r²SCAN+rVV10 predicts that triclinic C14H15ClO2S in P-1, no. 2 has a computed bandgap of 3.55 eV. hybrid DFT (HSE06) gives orthorhombic RbCeAgS3 in Cmcm, no. 63 a computed bandgap of 1.89 eV. DFT (r2SCAN) gives SrCdSi in P63/mmc a computed bandgap of 0.00 eV. hybrid DFT (HSE06) predicts that monoclinic Cs2RbTlF4 in P2/m, no. 10 has a computed bandgap of 5.28 eV. hybrid DFT (HSE06) gives manganoquadratite (AgMnAsS3) a computed bandgap of 2.06 eV. hybrid DFT (HSE06) predicts that C13H11NS2 in P-1 has a computed bandgap of 2.95 eV. hybrid DFT (HSE06) predicts that PtTe2S6 in C2/m has a computed bandgap of 1.17 eV. hybrid DFT (HSE06) predicts that monoclinic Li2CrV3O8 in C2/c, no. 15 has a computed bandgap of 1.55 eV. hybrid DFT (HSE06) gives orthorhombic Ba4FeIr2O10 in Cmc21, no. 36 a computed bandgap of 0.58 eV. DFT (r2SCAN) predicts that BaMo3As3 in P63/m has a computed bandgap of 0.00 eV. hybrid DFT (HSE06) gives tetragonal Al2CTe in I-42d, no. 122 a computed bandgap of 1.40 eV. hybrid DFT (HSE06) predicts that trigonal Cm2CCl2 in P-3m1, no. 164 has a computed bandgap of 0.38 eV.